DFT results

low-density a-InGaZnO4 (5.53 g/cm³) with interstitial H, average over sites by HSE (remark: a learned potential made the glass; not checked against measurements) -> E_m,min for one proton hop to another O, q = +1 0.68 eV